Within PET-OMAD-S (machine-learned potential), TiV2WSi2 in #6 is found to have a bulk elastic modulus of 176 GPa.
FeCo2Pt5Ni2 in #10 was studied in DFT (PBEsol), where its bulk elastic modulus equals 248 GPa.
MoBr4 in #12 was studied in rVV10, where its bulk elastic modulus equals 23 GPa.
BaCaAs2 in P-6m2 was studied in DFT (PBEsol), where its bulk elastic modulus equals 43 GPa.
Sc6AlGaO in #216 was studied in hybrid DFT (HSE06), where its bulk elastic modulus equals 85 GPa.
Within SevenNet-l3i5 (machine-learned potential), CoNiCu2 in #187 is found to have a bulk elastic modulus of 188 GPa.
Within DFT (PBEsol), Y2BiSbO8 in #65 is found to have a bulk elastic modulus of 155 GPa.
chalcopyrite CuGaSe2 in #122 was studied in DFT (PBEsol), where its bulk elastic modulus equals 71 GPa. In experiments on CuGaSe2 (I-42d), the bulk modulus is 71 GPa (chalcopyrite).
Within SevenNet-l3i5 (machine-learned potential), NiAu2Zn2 in #12 is found to have a bulk elastic modulus of 105 GPa.
Mg2Ge2PSbAs2 in #5 was studied in hybrid DFT (HSE06), where its bulk elastic modulus equals 59 GPa.
FeCo2Ni2 in #166 was studied in DFT (PBEsol), where its bulk elastic modulus equals 222 GPa.
Within PET-OMat-S (machine-learned potential), Ag7CuAu in #8 is found to have a bulk elastic modulus of 93 GPa.
Pd5AgZn4 in #123 was studied in MACE-MPA-0 (machine-learned potential), where its bulk elastic modulus equals 125 GPa.
Within SevenNet-l3i5 (machine-learned potential), Mn2Fe2Co in R3m is found to have a bulk elastic modulus of 303 GPa.
Within DFT (PBEsol), Sc6Se2S3 in #12 is found to have a bulk elastic modulus of 88 GPa.
Within PET-OMat-S (machine-learned potential), SrCa3Pt2Cu2Al8 in Cm is found to have a bulk elastic modulus of 59 GPa.
Within DFT (r2SCAN), SrNi2Zn3 in #191 is found to have a bulk elastic modulus of 89 GPa.
Within PET-OMat-S (machine-learned potential), Hg3Zn3Se2S2Te2 in Cm is found to have a bulk elastic modulus of 46 GPa.
Within DFT (PBEsol), Rh2NiAl in #225 is found to have a bulk elastic modulus of 223 GPa.
LuScCF2 in #12 was studied in PET-MAD-S 1.6+D3(BJ) (machine-learned potential), where its bulk elastic modulus equals 102 GPa.
Within PET-OMat-S (machine-learned potential), NbFeNiGa in I-4m2 is found to have a bulk elastic modulus of 187 GPa.
Sc2Pt4AlGe in #38 was studied in DFT (PBEsol), where its bulk elastic modulus equals 170 GPa.
Within DFT (PBEsol), Pt2AuCu in #166 is found to have a bulk elastic modulus of 228 GPa.
SrScCuTe3 in #11 was studied in PET-OMAD-S (machine-learned potential), where its bulk elastic modulus equals 40 GPa.
Cr8Ru5 in #166 was studied in DFT (PBEsol), where its bulk elastic modulus equals 294 GPa.
Within DFT (PBEsol), TaW4Mo in #164 is found to have a bulk elastic modulus of 299 GPa.
Au2CuAg3In8 in #1 was studied in MACE-MPA-0 (machine-learned potential), where its bulk elastic modulus equals 54 GPa.
Within PET-OMat-S (machine-learned potential), Ca2Ni6CuAg3 in #44 is found to have a bulk elastic modulus of 105 GPa.
Within PET-OMAD-S (machine-learned potential), TiTa2NbC4 in #99 is found to have a bulk elastic modulus of 287 GPa.
Within DFT (r2SCAN), MgHgSe2 in Cm is found to have a bulk elastic modulus of 50 GPa.
FeNi4Al in #12 was studied in MACE-MPA-0 (machine-learned potential), where its bulk elastic modulus equals 180 GPa.
Pt5NiCu6 in #71 was studied in PET-OMat-S (machine-learned potential), where its bulk elastic modulus equals 184 GPa.